K2ZnCdSTe2 (space group Cm) / PET-OMAD-S (machine-learned potential) / Voigt–Reuss–Hill shear modulus: 8.51 GPa / VRH Young's modulus: 22.39 GPa / maximum zone-centre vibrational frequency of the computational cell: 340.8 cm⁻¹ / enthalpy of mixing ΔH_mix from the C2/m end members K2Cd2STe2 and K2Zn2STe2: 5.286 meV atom⁻¹ / ν_VRH: 0.316 / v_L (polycrystal): 2.749 km s⁻¹
V2CuLiMg2O8 (space group Amm2, orthorhombic) / PET-MAD-S 1.6 (machine-learned potential) / Voigt–Reuss–Hill shear modulus: 57.70 GPa / VRH Young's modulus: 147.9 GPa / maximum zone-centre vibrational frequency of the computational cell: 871.7 cm⁻¹ / enthalpy of mixing ΔH_mix from the Cmcm end members MgCuVO4 and MgLiVO4: -0.443 meV atom⁻¹ / ν_VRH: 0.281 / v_L (polycrystal): 7.050 km s⁻¹
Bi2Sn6Au3Sb (space group C2/m, monoclinic) / PET-OMat-S (machine-learned potential) / Voigt–Reuss–Hill shear modulus: 22.00 GPa / VRH Young's modulus: 58.35 GPa / maximum zone-centre vibrational frequency of the computational cell: 117.8 cm⁻¹ / enthalpy of mixing ΔH_mix from the R-3m end members AuSn2Sb and AuSn2Bi: -1.016 meV atom⁻¹ / ν_VRH: 0.326 / v_L (polycrystal): 3.017 km s⁻¹
AlInCu2TeSe3 (space group P1, triclinic) / PBEsol / Voigt–Reuss–Hill shear modulus: 24.72 GPa / VRH Young's modulus: 65.67 GPa / ν_VRH: 0.328 / v_L (polycrystal): 4.195 km s⁻¹ / transverse acoustic velocity v_T in polycrystalline form: 2.122 km s⁻¹
Lu2LaCs3S6 (space group Cm, monoclinic) / PBEsol / Voigt–Reuss–Hill shear modulus: 23.41 GPa / VRH Young's modulus: 59.56 GPa / ν_VRH: 0.272 / v_L (polycrystal): 3.766 km s⁻¹ / transverse acoustic velocity v_T in polycrystalline form: 2.107 km s⁻¹
HfNbTi2C4 (space group Pmm2) / PET-OMAD-S (machine-learned potential) / Voigt–Reuss–Hill shear modulus: 163.2 GPa / VRH Young's modulus: 402.5 GPa / ν_VRH: 0.233 / v_L (polycrystal): 7.662 km s⁻¹ / transverse acoustic velocity v_T in polycrystalline form: 4.520 km s⁻¹ / Debye temperature from elastic wave velocities: 674.8 K
AlGa3InSb5 (space group Imm2, orthorhombic) / PET-OMat-S (machine-learned potential) / Voigt–Reuss–Hill shear modulus: 25.17 GPa / VRH Young's modulus: 63.00 GPa / ν_VRH: 0.252 / H_V (empirical estimate): 3.800 GPa / v_L (polycrystal): 3.860 km s⁻¹ / transverse acoustic velocity v_T in polycrystalline form: 2.223 km s⁻¹
Cd4SeSPo2 (space group I-4, tetragonal) / LDA / Voigt–Reuss–Hill shear modulus: 12.45 GPa / VRH Young's modulus: 34.74 GPa / maximum zone-centre vibrational frequency of the computational cell: 290.1 cm⁻¹ / ν_VRH: 0.396 / v_L (polycrystal): 3.255 km s⁻¹ / transverse acoustic velocity v_T in polycrystalline form: 1.353 km s⁻¹
BiSbTe2Br2 (space group Pm) / MACE-MPA-0+D3(BJ) (machine-learned potential) / Voigt–Reuss–Hill shear modulus: 11.47 GPa / VRH Young's modulus: 29.63 GPa / ν_VRH: 0.292
ZrHfCO (space group R3m, rhombohedral) / SevenNet-0 (machine-learned potential) / Voigt–Reuss–Hill shear modulus: 36.39 GPa / VRH Young's modulus: 102.7 GPa / C11: 334.1 GPa / C12: 126.2 GPa / C13: 113.9 GPa / C33: 349.8 GPa
CdZnMg2Se4 (space group Cm, monoclinic) / PET-OMat-S (machine-learned potential) / Voigt–Reuss–Hill shear modulus: 18.21 GPa / VRH Young's modulus: 48.39 GPa / maximum zone-centre vibrational frequency of the computational cell: 286.1 cm⁻¹ / enthalpy of mixing ΔH_mix from the Cm end members MgCdSe2 and MgZnSe2: 5.667 meV atom⁻¹ / ν_VRH: 0.329 / v_L (polycrystal): 4.120 km s⁻¹
IrAsTe (space group Pca21) / PET-MAD-S 1.6 (machine-learned potential) / Voigt–Reuss–Hill shear modulus: 80.52 GPa / VRH Young's modulus: 201.2 GPa / ν_VRH: 0.249 / v_L (polycrystal): 4.698 km s⁻¹ / transverse acoustic velocity v_T in polycrystalline form: 2.715 km s⁻¹ / Debye temperature from elastic wave velocities: 330.6 K
AlCsC2S5O (space group P1, triclinic) / SevenNet-0 (machine-learned potential) / Voigt–Reuss–Hill shear modulus: 9.47 GPa / VRH Young's modulus: 24.90 GPa / maximum zone-centre vibrational frequency of the computational cell: 1283 cm⁻¹ / enthalpy of mixing ΔH_mix from the R-3 end members CsAlC2O6 and CsAlC2S6: 22.08 meV atom⁻¹ / ν_VRH: 0.314 / v_L (polycrystal): 3.656 km s⁻¹
Al9TiTa2 (space group Fmmm, orthorhombic) / MACE-MPA-0 (machine-learned potential) / Voigt–Reuss–Hill shear modulus: 106.3 GPa / VRH Young's modulus: 258.5 GPa / ν_VRH: 0.216 / v_L (polycrystal): 7.065 km s⁻¹ / transverse acoustic velocity v_T in polycrystalline form: 4.252 km s⁻¹ / Debye temperature from elastic wave velocities: 563.2 K
Y3Pd2Al (space group P4/mmm) / PET-OMat-S (machine-learned potential) / Voigt–Reuss–Hill shear modulus: 32.77 GPa / VRH Young's modulus: 86.06 GPa / C11: 118.2 GPa / C12: 54.24 GPa / C13: 61.19 GPa / C33: 102.0 GPa
VTi5C6 (space group P-3m1, trigonal) / PET-OMat-S (machine-learned potential) / Voigt–Reuss–Hill shear modulus: 169.0 GPa / VRH Young's modulus: 414.4 GPa / C11: 472.2 GPa / C12: 136.9 GPa / C13: 148.9 GPa / C33: 457.5 GPa